Calculations on wurtzite Al$_{0.67}$Sc$_{0.33}$N doped with 2.08% La on the cation sites (cell relaxed to zero stress, single Al$_{31}$Sc$_{16}$LaN$_{48}$ SQS, all units switched together via the layered hexagonal phase) with r²SCAN (remark: not checked against measurements) yield a ferroelectric switching energy barrier of 116.1 meV per formula unit, an energy of the polarization-reversed state with respect to the starting state, for a fixed dopant arrangement of 11.3 meV per formula unit and a spontaneous polarisation along c, taken as half the switched charge of 110.0 μC cm⁻².